First-principles data

Within PBE, Sb_Ga⁰ in InGaAsSb (space group P3m1, #156) (calculated in a cell of 36 atoms) (remark: doubtful) is found to have a net magnetic moment of the simulation cell (spin only) of 0.371 μ_B and a largest atomic spin magnetic moment of 0.067 μ_B. P_S (site 2 of 2) in Na₂AgIn₃S₆ (sodium silver indium sulfide) (space group C2/m, #12) (1 out of 18) was studied in r2SCAN (remark: doubtful), where its net magnetic moment of the simulation cell (spin only) equals 0.336 μ_B and its largest atomic spin magnetic moment equals 0.073 μ_B. P substituting for S in MoSSe (space group P-6m2) (25% P) was studied in TPSS (remark: doubtful), where its net magnetic moment of the simulation cell (spin only) equals 0.149 μ_B and its largest atomic spin magnetic moment equals 0.107 μ_B. Within PBE, N_C (site 1 of 2) in hafnium(IV) carbide (space group P6₃mc, #186) (dopant: N, 25%) (remark: doubtful) is found to have a net magnetic moment of the simulation cell (spin only) of 0.332 μ_B and a largest atomic spin magnetic moment of 0.060 μ_B. Sb_S⁰ (next to 1 Bi and 2 Sb) in a sheet of BiSbS₃ (calculated in a cell of 20 atoms) was studied in PBE+D3, where its net magnetic moment of the simulation cell (spin only) equals 1 μ_B and its largest atomic spin magnetic moment equals 0.125 μ_B. Within PBE+D3(BJ), a neutral Ge vacancy in Sn2GeSi (space group R3m) (28-atom cell) (remark: doubtful) is found to have a net magnetic moment of the simulation cell (spin only) of 0.500 μ_B and a largest atomic spin magnetic moment of 0.238 μ_B. Within PBE, Ca_Rb (site 1 of 2) in Rb₂Sn₂O₃ (rubidium tin oxide) (space group R-3m, #166) (1 out of 8) (remark: doubtful) is found to have a net magnetic moment of the simulation cell (spin only) of 0.249 μ_B and a largest atomic spin magnetic moment of 0.030 μ_B. Within PBE, Va_Li⁰ (10-fold site) in Li₆O₂ClBr (space group P4/mmm, #123) (calculated in a cell of 30 atoms) is found to have a net magnetic moment of the simulation cell (spin only) of 0.977 μ_B and a largest atomic spin magnetic moment of 0.260 μ_B. Within HSEsol, a neutral Al vacancy (next to 1 As and 3 P) in Al2PAs (space group P3m1) (36-atom cell) (remark: doubtful) is found to have a net magnetic moment of the simulation cell (spin only) of 3 μ_B. Within PBEsol, Hf_Nb in ilmenite-type lithium metaniobate (space group R-3, #148) (1 out of 8) is found to have a net magnetic moment of the simulation cell (spin only) of 0.997 μ_B and a largest atomic spin magnetic moment of 0.076 μ_B. Within PBE+D3, N_O (next to 2 Si and 1 Sn) in SnSi₃O₈ (space group Cmmm, #65) (dopant: N, 12.5%) is found to have a net magnetic moment of the simulation cell (spin only) of 1 μ_B and a largest atomic spin magnetic moment of 0.856 μ_B. Within LDA, a neutral In vacancy (site 2 of 2) in In2AlN3 (space group Cmc21) (24-atom cell) is found to have a net magnetic moment of the simulation cell (spin only) of 2.998 μ_B and a largest atomic spin magnetic moment of 0.735 μ_B. Al_Ge in rhombohedral caesium germanium bromide (space group R3m, #160) (1 out of 7) was studied in PBEsol (remark: doubtful), where its net magnetic moment of the simulation cell (spin only) equals 0.999 μ_B. As_S (site 3 of 3) in Lu₄S₅O (space group C2, #5) (dopant: As, 5%) was studied in PBEsol, where its net magnetic moment of the simulation cell (spin only) equals 1 μ_B and its largest atomic spin magnetic moment equals 0.343 μ_B. Ge substituting for Al in LaYAl2O6 (space group R32) (1 in 8) was studied in PBEsol (remark: doubtful), where its net magnetic moment of the simulation cell (spin only) equals 0.401 μ_B and its largest atomic spin magnetic moment equals 0.024 μ_B. Cd_Al in scandium orthoaluminate (space group R3c, #161) (1 out of 8) was studied in LDA, where its net magnetic moment of the simulation cell (spin only) equals 1 μ_B and its largest atomic spin magnetic moment equals 0.103 μ_B. Within PBE, Sb substituting for Pb in Pb2HfTiO6 (space group I4mm) (1 in 8) (remark: doubtful: the moment doesn't fit the electron count, so bands are partly filled on this k-mesh) is found to have a net magnetic moment of the simulation cell (spin only) of 0.704 μ_B and a largest atomic spin magnetic moment of 0.224 μ_B. Ti_In (site 3 of 3) in In₃GaP₄ (indium gallium phosphide) (space group P1, #1) (1 out of 12) was studied in r2SCAN, where its net magnetic moment of the simulation cell (spin only) equals 1 μ_B and its largest atomic spin magnetic moment equals 0.708 μ_B. Va_Li⁰ (2-fold site) in alpha-trilithium nitride (calculated in a cell of 32 atoms) was studied in r2SCAN (remark: doubtful), where its net magnetic moment of the simulation cell (spin only) equals 1 μ_B. Within LDA, Va_Al⁰ (next to 4 P) in Al₄P₃As (space group Amm2, #38) (biaxial ε_∥ = -1.2% on (001), 32 atoms/cell) (remark: doubtful) is found to have a net magnetic moment of the simulation cell (spin only) of 0.415 μ_B and a largest atomic spin magnetic moment of 0.046 μ_B. Within LDA, O_F in InHF₂ (space group P4/mmm, #123) (dopant: O, 6.25%) is found to have a net magnetic moment of the simulation cell (spin only) of 0.926 μ_B and a largest atomic spin magnetic moment of 0.877 μ_B. Va_K⁰ in perovskite potassium trifluoromagnesate (space group Pm-3m, #221) (calculated in a cell of 40 atoms) was studied in PBEsol (remark: doubtful), where its net magnetic moment of the simulation cell (spin only) equals 0.190 μ_B and its largest atomic spin magnetic moment equals 0.007 μ_B. Within PBE, Sb_Ti in HfZr₂TiO₈ (hafnium zirconium titanium oxide) (space group I-4, #82) (1 out of 4) is found to have a net magnetic moment of the simulation cell (spin only) of 1 μ_B and a largest atomic spin magnetic moment of 0.478 μ_B. Within r²SCAN+rVV10, Al substituting for Mg (next to 1 S and 3 Te) in Mg3S2Te (space group P3m1) (1 in 12) (remark: doubtful) is found to have a net magnetic moment of the simulation cell (spin only) of 0.165 μ_B and a largest atomic spin magnetic moment of 0.018 μ_B.